{"formula": "a-Al2O3 with a surface OH coverage of 7.2 per nm²", "case": "reaction [C6H5N]H* + Mo(NMe2)4 → [C6H5N]Mo(NMe2)3* + HNMe2 (Mo(NMe2)4 = tetrakis(dimethylamido)molybdenum) at a full inhibitor layer of aniline (bound by aniline + OH* → C6H6N* + H2O; 4.5 per nm²), less one molecule per cell,, 1.11 nm² cell", "xc": "r²SCAN+rVV10", "remark": "an unconfirmed saddle; its electronic state is in doubt; one patch of a glass that a learned potential made; the slab has a lower form", "shorter reacting H–N bond distance at the saddle point [Å]": 1.05, "transition-state H-N distance of the reacting pairs, longer of the two [Å]": 1.88, "shorter reacting Mo–N bond distance at the saddle point [Å]": 2.37, "transition-state Mo-N distance of the reacting pairs, longer of the two [Å]": 3.12}
{"formula": "a-TiO2 with a surface OH coverage of 4.1 per nm²", "case": "reaction O-H* + Hf(NMe2)4 → O-Hf(NMe2)3* + HNMe2 (Hf(NMe2)4 = tetrakis(dimethylamido)hafnium) at a full inhibitor layer of acetylacetone (enol) (bound by Hacac + OH* → C5H7O2* + H2O; 2.0 per nm²), 1.46 nm² cell", "xc": "r²SCAN+rVV10", "remark": "one patch of a glass that a learned potential made", "d(H–N) of the reacting pair at the TS [Å]": 1.48, "d(Hf–O) of the reacting pair at the TS [Å]": 2.22, "d(O–H) of the reacting pair at the TS [Å]": 1.07, "d(Hf–N) of the reacting pair at the TS [Å]": 2.35}
{"formula": "a-HfO2 with a surface OH coverage of 6.7 per nm²", "case": "reaction O-H* + Hf(NMe2)4 → O-Hf(NMe2)3* + HNMe2 (Hf(NMe2)4 = tetrakis(dimethylamido)hafnium) at a full inhibitor layer of bis(dimethylamino)dimethylsilane (bound by SiMe2(NMe2)2 + H* → SiC4H12N* + C2H7N; 1.7 per nm²), 1.19 nm² cell", "xc": "r²SCAN+rVV10", "remark": "includes a rearrangement of the surface; one patch of a glass that a learned potential made", "d(H–N) of the reacting pair at the TS [Å]": 1.46, "d(Hf–O) of the reacting pair at the TS [Å]": 2.19, "d(O–H) of the reacting pair at the TS [Å]": 1.10, "d(Hf–N) of the reacting pair at the TS [Å]": 2.30}
{"formula": "native cobalt oxide, modelled as wurtzite CoO(0001) with 5.7 bridging OH/nm²", "case": "reaction O-H* + Hf(NMe2)4 → O-Hf(NMe2)3* + HNMe2 (Hf(NMe2)4 = tetrakis(dimethylamido)hafnium) at a full inhibitor layer of aniline (bound by aniline + OH* → C6H6N* + H2O; 3.6 per nm²), less one molecule per cell,, 1.40 nm² cell", "xc": "r²SCAN+rVV10", "remark": "the reference layer relaxed to a lower form", "d(H–N) of the reacting pair at the TS [Å]": 1.34, "d(Hf–O) of the reacting pair at the TS [Å]": 2.15, "d(O–H) of the reacting pair at the TS [Å]": 1.18, "d(Hf–N) of the reacting pair at the TS [Å]": 2.27}